First-principles data

r2SCAN gives Hf on C's site in 3C-SiC in F-43m (neutral, Hf relaxed off the site, like an interstitial beside a vacancy) an on-site force constant of Hf (softest direction) of 13.2 eV/Å², an on-site force constant of Hf (intermediate direction) of 35.5 eV/Å² and an on-site force constant of Hf (stiffest direction) of 35.5 eV/Å².